Task: estimate the transition-state theory on HSE06-D3(BJ)//r2SCAN+rVV10 result for the reaction O-[C3H9Si]* + Ta(NtBu)(NMe2)3 → O-Ta(NtBu)(NMe2)2* + [C3H9Si]NMe2 (Ta(NtBu)(NMe2)3 = (tert-butylimido)tris(dimethylamido)tantalum) at a full inhibitor layer of (dimethylamino)trimethylsilane (bound by SiMe3(NMe2) + H* → SiC3H9* + C2H7N; 0.7 per nm²) on methylated amorphous SiO2 (a model of SiOCH), with 2.8 Si-CH3 and 1.4 OH per nm² (1.45 nm² cell, gas at 10 Pa) (remark: not checked against measurements; from a constrained structure, not a true saddle; one patch of a glass that a learned potential made; the slab may have a lower form; with estimated vibrations).
Answer: log10 of the rate constant of the reaction from the adsorbed state in s⁻¹ (250 °C) -6.8